First-principles data

formula  space group  system  functional  result
orthorhombic ordered ZnS₀.₅Se₀.₂₅Te₀.₂₅  Pmm2  ε_biax = -2% in the (010) plane  Stillinger-Weber (force field)  E(ε) − E(0) 8.630 meV/atom; ⟨σ∥⟩ (tension positive) -3.095 GPa
monoclinic Bi₃SbTe₆  Pm  +2.4% strain along [100], no Poisson relaxation  r²SCAN+D3(BJ)  E(ε) − E(0) 4.120 meV/atom; uniaxial stress σ (positive in tension) 1.577 GPa
monoclinic ordered Hf₀.₅Ti₀.₅O₂  C2/m  +1.5% uniaxial deformation along [010]  PET-OMAD-S (machine-learned potential)  E(ε) − E(0) 2.131 meV/atom; uniaxial stress σ (positive in tension) 3.576 GPa
antiperovskite Fe3RhN  Pm-3m  -0.5% biaxial strain in the (001) plane  MACE-MPA-0 (machine-learned potential)  E(ε) − E(0) 0.452 meV/atom; ⟨σ∥⟩ (tension positive) -1.267 GPa
trigonal Cd₂HgSeTe₂  P3m1  ε_biax = +1.5% in the (0001) plane  DFT-PBEsol  E(ε) − E(0) 2.824 meV/atom; ⟨σ∥⟩ (tension positive) 0.986 GPa
monoclinic Au₂Ni₃Sn₂  C2/m  +0.75% uniaxial deformation along [001]  PET-OMat-S (machine-learned potential)  E(ε) − E(0) 0.272 meV/atom; uniaxial stress σ (positive in tension) 0.663 GPa
Ga4TeSe2S  P3m1  -4.5% biaxial strain in the (0001) plane, other dimensions held  DFT (LDA)  E(ε) − E(0) 42.41 meV/atom; ⟨σ∥⟩ (tension positive) -6.839 GPa
hcp ruthenium  -  [0001]–[11̄00] shear strain: +3.38%  MACE-MPA-0 (machine-learned potential)  E(ε) − E(0) 9.253 meV/atom; shear stress τ 6.273 GPa